crystal; space group; case; experiment; theory; remark; result
Ta3N5 (amorphous); -; reaction Ta-N + HF → Ta-F + H-N of one molecule with one Ta-N bond, at one 2.16 Å bond picked as typical, with the attacked Ta bonded to 7 N, and the leaving N to 4 Ta at angles of 101°, 102° and 138° to the bond, in the product; -; r²SCAN+rVV10; "a learned potential made the glass; other bonds change too; the molecule falls apart with no barrier; the search may have missed a lower form"; "Ta(attacked)–N(leaving) distance 3.12 Å; distance from the molecule-derived F to the attacked Ta site 2.15 Å; separation of the migrating hydrogen from the molecule-derived fluorine 2.01 Å; internuclear distance r from the migrating H to the leaving-group N 1.03 Å"
HfO2(-111) (monoclinic, fluorinated, F coverage 18.3 nm⁻²); -; "surface F atom (bonded to 2 Hf; 0.3 Å below the adsorbate-free surface's top heavy atom; one of 2 alike) beside intact adsorbed acetylacetone (enol), coverage 0.76 per nm²"; -; r²SCAN+rVV10; "the surface is metastable, as it has a lower form; a bond of the surface opens"; "smallest bonded F–Hf distance 1.96 Å; largest bond length d(F–Hf) 2.58 Å"
Sn-doped polar orthorhombic HfO2 (Pca2₁) with Sn on 25% of cation sites; -; stress-free, one quasi-random Hf24Sn8O64 cell; -; r²SCAN+rVV10; not checked against measurements; "lattice parameter a 5.266 Å; unit-cell edge b 5.005 Å; cell length c 5.058 Å"
amorphous In-Zn oxide (In:Zn = 1:5); -; "O atom (bonded to 1 In and 3 Zn; 3.68 Å from the defect) at an O vacancy (charge +2; the missing O was bonded to 4 Zn; nearest metals Zn at 1.7 Å, Zn at 2.1 Å, Zn at 2.9 Å, Zn at 2.9 Å and Zn at 3.0 Å)"; -; LAK on r²SCAN geometries; "such values missed their lab check; a learned potential made the glass"; ¹⁷O QCC (C_Q) 4.12 MHz
the gas-phase dissociative electron attachment e⁻ + MgH(OH) → Mg(OH)⁻ + H; -; -; -; r²SCAN-D4//ωB97X-D3(BJ); not checked against measurements; thermodynamic threshold (T = 0 K) 1.83 eV
free pair of neutral beryllium and sodium atoms; -; lowest electronic state found, head-on collision, by centre-of-mass energy; -; scalar-relativistic r²SCAN; not checked against measurements; "distance of closest approach r_0 at E = 1000 eV 0.2092 Å; distance of closest approach r_0 at E = 3000 eV 0.1113 Å"
gaseous ReO2F; -; name: fluorodioxorhenium; -; ωB97X-D3(BJ); -; energy of zero-point vibrations 0.223 eV
reaction Mo((CH3)3CN)2(N(CH3)2)2* → Mo(CH3C(CH2)(CH3)N)((CH3)3CN)(N(CH3)2)2* + H* on Mo(111); -; -; -; rev-vdW-DF2; this method missed its lab check; "E_TS − E_IS, with the adsorbed reactant as initial state 0.53 eV; transition-state energy relative to the gas-phase reactant -4.24 eV"
CH2OH(ads) → CH2(ads) + OH(ads) on Rh(211); -; -; -; harmonic transition-state theory on r²SCAN+rVV10//rev-vdW-DF2; "the same calculation in rev-vdW-DF2 missed its lab check on barriers; the slab's lower magnetic state isn't used"; "decadic logarithm of the forward rate coefficient in s⁻¹ at 200 °C 5.2; decadic logarithm of the forward rate coefficient in s⁻¹ at 300 °C 6.8; decadic logarithm of the forward rate coefficient in s⁻¹ at 400 °C 7.9; log10 k_b (s⁻¹ per site, unit coverages) at 300 °C -0.6"
free pair of neutral indium and antimony atoms; -; lowest electronic state found, classical scattering by the repulsive part of the potential, by centre-of-mass energy; -; scalar-relativistic CCSD(T); "not checked against measurements; less sure, as one determinant describes the pair poorly"; σ_MT(E = 300 eV) 3.60 Å²
RhAl; Pm-3m, No. 221; free-standing [111] nanowire (d = 1.33 nm), 54 atoms per repeat, as Al27Rh27; -; PBEsol on rescaled r²SCAN geometries; this method missed its lab check on elements' work functions; WF 4.69 eV
OH-terminated amorphous Al2O3 (7.2 OH nm⁻²); -; "reaction O-[C4H12NSi]* + MoCl5 → O-MoCl4* + [C4H12NSi]Cl at a full inhibitor layer of bis(dimethylamino)dimethylsilane (bound by SiMe2(NMe2)2 + H* → SiC4H12N* + C2H7N; 1.8 per nm²), less one molecule per cell,, 1.11 nm² cell"; -; HSE06-D3(BJ)//r²SCAN+rVV10; "not checked against measurements; one patch of a glass that a learned potential made; other bonds change too; the slab has a lower form"; "final-state energy with products adsorbed, relative to reactants at infinite separation -1.35 eV; reaction energy between isolated reactants and isolated products -0.92 eV"
gas-phase Cl⁺ formation via e⁻ + GaCl → Ga + Cl⁺ + 2e⁻; -; -; -; PBE0-D3(BJ)//ωB97X-D3(BJ); not checked against measurements; thermodynamic threshold (T = 0 K) 17.70 eV
a-InGaZnO4; -; "O atom (bonded to 1 In, 1 Ga and 2 Zn; 3.35 Å from the defect) at interstitial H (charge -1; as H on metal; nearest metals Zn at 1.7 Å, Ga at 1.8 Å, Zn at 2.7 Å, Ga at 2.9 Å and Zn at 3.0 Å)"; -; DFT (r2SCAN); "such values missed their lab check; a learned potential made the glass; usually not the lowest form at this charge"; "¹⁷O QCC (C_Q) 1.22 MHz; EFG asymmetry parameter η 0.76"
polar orthorhombic Hf0.5Zr0.5O2 (No. 29) with 3.12% of the anions replaced by N and 1.56% of the O sites vacant to balance charge; -; stress-free, one quasi-random Hf16Zr16O61N2 cell, uniform polarization reversal with the polar and spacer layers swapping roles; -; HSE06 on r²SCAN+rVV10 geometries; not checked against measurements; ferroelectric switching barrier 62.7 meV per formula unit
zinc blende InP; F-43m, No. 216; Cu interstitial defect (Cu_i), charge +1, no free-carrier scattering, 1e20 defects/cm³; -; HSE06 (partly with r²SCAN force constants) + T-matrix and Boltzmann transport; "the same calculation in r2SCAN missed its lab check on dopants that give free carriers; the defect's scattering is probably a little low; rough, as it relaxed to another structure than r2SCAN's; that move may be an artifact of one k-point"; "average inverse phonon lifetime due to defects at 0.5 THz 0.026 ns⁻¹; average inverse phonon lifetime due to defects at 1 THz 1.7 ns⁻¹; average inverse phonon lifetime due to defects at 1.5 THz 110 ns⁻¹; average inverse phonon lifetime due to defects at 2 THz 52 ns⁻¹; average inverse phonon lifetime due to defects at 3 THz 21 ns⁻¹"
gaseous GaCl(OH)2; -; name: chlorodihydroxogallium; -; ωB97X-D3(BJ); -; "R_Ga–Cl 2.133 Å; centre-to-ligand Ga–O distance 1.766 Å; Cl–Ga–O angle 120 deg; θ_O-Ga-O 119 deg"
gas-phase reaction Si(CH3)3(OC(CF3)(CHC(CF3)(O))) → Si(CH3)2(OC(CF3)(CHC(CF3)(O))) + CH3; -; -; -; a collision-limit estimate on ωB97M-V//PBE0-D3(BJ) with Lindemann falloff; not checked against measurements; lg(k_upper / s⁻¹) at 300 °C, 100 Pa of N2 3.5
Pb; Fm-3m, No. 225; -; a = 4.949 Å (fcc); RPBE; -; lattice parameter a 5.106 Å
a stack of Si3N4 on Si(111); -; interface 2; -; TASK; "one small model of the interface; the same calculation in HSE06 missed its lab check"; "ΔE_v (Si VBM − a-Si3N4 VBM) 1.19 eV; conduction-band discontinuity ΔE_c, amorphous Si3N4 minus Si 2.32 eV"
diamond (C); -; H interstitial defect (H_i); -; hybrid DFT (HSE06); not checked against measurements; "q_max (stable charge states) 1 e; lower limit of the stable charge states -1 e"
2-atom ruthenium cluster on the α-cristobalite SiO2(101) surface functionalized with 4.9 Si-CH3 groups/nm²; -; unreacted with the surface; -; HSE06+D3(BJ)//r²SCAN+rVV10; "the same calculation in r2SCAN+rVV10 missed its lab check; may include a change of the surface itself; rests on an intact structure that is metastable against reacting with the surface; its magnetic state differs between methods; the flat form isn't level"; energy of the heaped or upright form less the flat-lying form -0.15 eV
the gas-phase dissociation Pt(CO)2(CNMe)⁺ → Pt(CO)2 + CNMe⁺; -; CNMe: methyl isocyanide; -; ωB97M-V//ωB97X-D3(BJ); not checked against measurements; ΔE_diss(0 K) 5.25 eV
amorphous Ta2O5 with 4.7 OH per nm²; -; reaction O-H* + HfCp2Cl2 → O-Hf(C5H5)2Cl* + HCl (HfCp2Cl2 = dichlorobis(cyclopentadienyl)hafnium), 1.27 nm² cell, gas at 10 Pa; -; transition-state theory on optB88-vdW//r²SCAN+rVV10; "r2SCAN+rVV10 missed its lab check on sticking probabilities; one patch of a glass that a learned potential made; the slab has a lower form; with estimated vibrations"; "Arrhenius activation energy for reaction from the adsorbed state (250 °C) 0.61 eV; base-10 logarithm of the unimolecular rate constant from the adsorbed state in s⁻¹ at 250 °C 5.6; log10 of the back-reaction rate constant in s⁻¹ at 250 °C 10.6; log10 of the reaction probability at 250 °C 0.0"